Simulation summary

[r²SCAN+U] RbK2CrO4 [No. 42]: volume = 18.3 Å³ per atom